[LAK on r2SCAN geometries] P-4m2 phase of Si3Ge with manganese substituted for 2.08% of its silicon atoms (7.5×10²⁰ dopants per cm³), ordered alloy host, neutral periodic dopants, site surrounded by 2 Si and 2 Ge, undoped r2SCAN lattice kept, Wyckoff site symmetry mm2, no SOC (remark: not checked against measurements; another form is close in energy, and other methods may prefer it; its carriers are neither clearly free nor bound; the valence band edge is ill-defined): shift on doping of the fourth-lowest level into which the valence band edge splits (majority spin) = 0.762 eV, spectral weight of the fourth-lowest level into which the valence band edge splits (majority spin) = 21 %